Simulation summary

Crystal, System, Functional, Remark, Result
"amorphous Al2O3 with 7.2 OH per nm², carrying the product of Mo(cht)(CO)3 → Mo(cht)(CO)2* + CO", "H2 adsorbed, 1.11 nm² cell", transition-state theory on rev-vdW-DF2//r2SCAN+rVV10, not checked against measurements; one patch of a glass that a learned potential made; the slab has a lower form, Arrhenius desorption activation energy of the intact molecule at 250 °C 0.03 eV; log10 of the molecular desorption rate constant in s⁻¹ at 150 °C 12.9; log10 of the molecular desorption rate constant in s⁻¹ at 250 °C 13.0; log10 of the molecular desorption rate constant in s⁻¹ at 350 °C 13.0; log10 of the molecular desorption rate constant in s⁻¹ at 450 °C 13.0
amorphous WO3 with 4.1 OH/nm² (model of the native oxide on W), "bis(ethylcyclopentadienyl)ruthenium adsorbed on a full inhibitor layer of bis(dimethylamino)dimethylsilane (bound by SiMe2(NMe2)2 + 2 H* → SiC4H13N* + C2H7N; 2.0 per nm²), 1.46 nm² cell", transition-state theory on rev-vdW-DF2//r2SCAN+rVV10, not checked against measurements; one patch of a glass that a learned potential made; with estimated vibrations, Arrhenius desorption activation energy of the intact molecule at 250 °C 0.59 eV; log10 of the molecular desorption rate constant in s⁻¹ at 150 °C 11.2; log10 of the molecular desorption rate constant in s⁻¹ at 250 °C 12.6
amorphous MoO3 with 4.1 OH per nm² (a model of molybdenum's native oxide), "tricarbonyl(cycloheptatriene)molybdenum adsorbed, 1.46 nm² cell", transition-state theory on HSE06-D3(BJ)//r2SCAN+rVV10, not checked against measurements; an electron probably moves on adsorption; one patch of a glass that a learned potential made, Arrhenius desorption activation energy of the intact molecule at 250 °C 0.91 eV; log10 of the molecular desorption rate constant in s⁻¹ at 150 °C 7.4; log10 of the molecular desorption rate constant in s⁻¹ at 250 °C 9.5; log10 of the molecular desorption rate constant in s⁻¹ at 350 °C 10.9; log10 of the molecular desorption rate constant in s⁻¹ at 450 °C 11.8
clean Cu(111), "MoCl5 adsorbed on a full inhibitor layer of 3-hexyne (bound by hexyne → C6H9* + ½ H2; 2.7 per nm²), 1.48 nm² cell", transition-state theory on rev-vdW-DF2//r2SCAN+rVV10, not checked against measurements; with estimated vibrations, Arrhenius desorption activation energy of the intact molecule at 400 °C 1.43 eV; log10 of the molecular desorption rate constant in s⁻¹ at 250 °C 3.9; log10 of the molecular desorption rate constant in s⁻¹ at 400 °C 7.0; log10 of the molecular desorption rate constant in s⁻¹ at 550 °C 8.9
clean Si(100)-p(2×2) with buckled dimers, "SiH3Cl adsorbed, 1.18 nm² cell", transition-state theory on rev-vdW-DF2//r2SCAN+rVV10, this method missed its lab check on desorption, Arrhenius desorption activation energy of the intact molecule at 250 °C 0.36 eV; log10 of the molecular desorption rate constant in s⁻¹ at 150 °C 10.9; log10 of the molecular desorption rate constant in s⁻¹ at 250 °C 11.8; log10 of the molecular desorption rate constant in s⁻¹ at 350 °C 12.3; log10 of the molecular desorption rate constant in s⁻¹ at 450 °C 12.7
non-crystalline Si3N4 with 4.3 surface NH2 and 4.3 surface NH per square nanometer, "tetrakis(dimethylamido)hafnium adsorbed on a full inhibitor layer of butyltrihydroxysilane (bound by Si(nBu)(OH)3 + NH2* → SiC4H11O3* + NH3; 3.4 per nm²), less one molecule per cell,, 1.16 nm² cell", transition-state theory on HSE06-D3(BJ)//r2SCAN+rVV10, not checked against measurements; one patch of a glass that a learned potential made; the reference layer relaxed to a lower form; the slab has a lower form; with estimated vibrations, Arrhenius desorption activation energy of the intact molecule at 250 °C 1.16 eV; log10 of the molecular desorption rate constant in s⁻¹ at 150 °C 5.3; log10 of the molecular desorption rate constant in s⁻¹ at 250 °C 8.0; log10 of the molecular desorption rate constant in s⁻¹ at 350 °C 9.7
"methylated amorphous SiO2 as a model for SiOCH, with 2.8 Si–CH3 nm⁻² and 1.4 OH nm⁻²", "WF6 adsorbed, 1.45 nm² cell", transition-state theory on HSE06-D3(BJ)//r2SCAN+rVV10, not checked against measurements; one patch of a glass that a learned potential made; the slab may have a lower form, Arrhenius desorption activation energy of the intact molecule at 250 °C 0.46 eV; log10 of the molecular desorption rate constant in s⁻¹ at 150 °C 10.1; log10 of the molecular desorption rate constant in s⁻¹ at 250 °C 11.2; log10 of the molecular desorption rate constant in s⁻¹ at 350 °C 11.9; log10 of the molecular desorption rate constant in s⁻¹ at 450 °C 12.3
disordered RuO2 adlayer on Ru(0001) with surface OH coverage of 3.8 per nm² (model of native RuOx on Ru), "MoCl5 adsorbed on a full inhibitor layer of acetic acid (bound by AcOH + OH* → C2H3O2* + H2O; 3.8 per nm²), 1.57 nm² cell", transition-state theory on r2SCAN+rVV10, not checked against measurements; its electronic state is in doubt; one patch of a glass that a learned potential made; with estimated vibrations, "Arrhenius desorption activation energy of the intact molecule at 400 °C 1.46 eV; lg(A/s⁻¹) for desorption of the undissociated molecule, T = 400 °C 19.0; log10 of the molecular desorption rate constant in s⁻¹ at 250 °C 4.9; log10 of the molecular desorption rate constant in s⁻¹ at 400 °C 8.1; log10 of the molecular desorption rate constant in s⁻¹ at 550 °C 10.0"
clean Ru(0001), "HfCl4 adsorbed on a full inhibitor layer of N,N-dimethylaniline (bound by PhNMe2 → C8H10N* + ½ H2; 1.9 per nm²), less one molecule per cell,, 1.57 nm² cell", transition-state theory on rev-vdW-DF2//r2SCAN+rVV10, not checked against measurements; with estimated vibrations, Arrhenius desorption activation energy of the intact molecule at 250 °C 2.72 eV; log10 of the molecular desorption rate constant in s⁻¹ at 150 °C -14.9; log10 of the molecular desorption rate constant in s⁻¹ at 250 °C -8.7; log10 of the molecular desorption rate constant in s⁻¹ at 350 °C -4.5
hydroxylated monoclinic ZrO2(-111) with 4.5 bridging OH nm⁻², "bis(ethylcyclopentadienyl)ruthenium adsorbed on a full inhibitor layer of aniline (bound by aniline + OH* → C6H6N* + H2O; 2.3 per nm²), 1.33 nm² cell", transition-state theory on ωB97M-V//r2SCAN+rVV10, not checked against measurements; with estimated vibrations, Arrhenius desorption activation energy of the intact molecule at 250 °C 1.08 eV; log10 of the molecular desorption rate constant in s⁻¹ at 150 °C 5.4; log10 of the molecular desorption rate constant in s⁻¹ at 250 °C 7.9; log10 of the molecular desorption rate constant in s⁻¹ at 350 °C 9.5
clean Pt(111), "RuO4 adsorbed, 1.07 nm² cell", transition-state theory on optB88-vdW//r2SCAN+rVV10, not checked against measurements; a structure isn't fully relaxed; its electronic state is in doubt, Arrhenius desorption activation energy of the intact molecule at 250 °C 1.74 eV; log10 of the molecular desorption rate constant in s⁻¹ at 150 °C -4.3; log10 of the molecular desorption rate constant in s⁻¹ at 250 °C -0.4; log10 of the molecular desorption rate constant in s⁻¹ at 350 °C 2.3; log10 of the molecular desorption rate constant in s⁻¹ at 450 °C 4.2
NiAl(110) (clean surface), "HfCl4 adsorbed, 0.92 nm² cell", transition-state theory on optB88-vdW//r2SCAN+rVV10, not checked against measurements, Arrhenius desorption activation energy of the intact molecule at 250 °C 1.33 eV; log10 of the molecular desorption rate constant in s⁻¹ at 150 °C 0.9; log10 of the molecular desorption rate constant in s⁻¹ at 250 °C 4.0; log10 of the molecular desorption rate constant in s⁻¹ at 350 °C 6.0; log10 of the molecular desorption rate constant in s⁻¹ at 450 °C 7.5
clean Mo(110), "MoO2Cl2 adsorbed on a full inhibitor layer of acetylacetone (enol) (bound by Hacac → C5H7O2* + ½ H2; 3.3 per nm²), 1.54 nm² cell", transition-state theory on r2SCAN+rVV10, "not checked against measurements; the adsorbed precursor is ionized, so this holds only at about one per cell; with estimated vibrations", "Arrhenius desorption activation energy of the intact molecule at 400 °C 0.65 eV; lg(A/s⁻¹) for desorption of the undissociated molecule, T = 400 °C 16.4; log10 of the molecular desorption rate constant in s⁻¹ at 250 °C 10.1; log10 of the molecular desorption rate constant in s⁻¹ at 400 °C 11.6; log10 of the molecular desorption rate constant in s⁻¹ at 550 °C 12.4"
Cu2O(100) with 5.6 bridging OH per nm² (a model of copper's native oxide), "HfCl4 adsorbed on a full inhibitor layer of 3-hexyne (bound by hexyne + H* → C6H11*; 2.8 per nm²), less one molecule per cell,, 1.43 nm² cell", transition-state theory on optB88-vdW//r2SCAN+rVV10, not checked against measurements; with estimated vibrations, Arrhenius desorption activation energy of the intact molecule at 250 °C 1.23 eV; log10 of the molecular desorption rate constant in s⁻¹ at 150 °C 2.5; log10 of the molecular desorption rate constant in s⁻¹ at 250 °C 5.3; log10 of the molecular desorption rate constant in s⁻¹ at 350 °C 7.2
clean W(110), "Mo(CO)6 adsorbed on a full inhibitor layer of aniline (bound by aniline → C6H6N* + ½ H2; 2.0 per nm²), less one molecule per cell,, 1.48 nm² cell", transition-state theory on rev-vdW-DF2//r2SCAN+rVV10, not checked against measurements; the adsorbed molecule has taken so much charge that it has all but reacted; with estimated vibrations, Arrhenius desorption activation energy of the intact molecule at 250 °C 4.89 eV; log10 of the molecular desorption rate constant in s⁻¹ at 150 °C -38.8; log10 of the molecular desorption rate constant in s⁻¹ at 250 °C -27.6; log10 of the molecular desorption rate constant in s⁻¹ at 350 °C -20.1
bare TiN(100), "MoF6 adsorbed on a full inhibitor layer of butylphosphonic acid (bound by BuPO3H2 → PC4H10O3* + ½ H2; 5.6 per nm²), less one molecule per cell,, 1.78 nm² cell", transition-state theory on rev-vdW-DF2//r2SCAN+rVV10, "not checked against measurements; it binds more strongly between the inhibitors; the adsorbed precursor is ionized, so this holds only at about one per cell; with estimated vibrations", Arrhenius desorption activation energy of the intact molecule at 400 °C 1.07 eV; log10 of the molecular desorption rate constant in s⁻¹ at 250 °C 5.0; log10 of the molecular desorption rate constant in s⁻¹ at 400 °C 7.3; log10 of the molecular desorption rate constant in s⁻¹ at 550 °C 8.8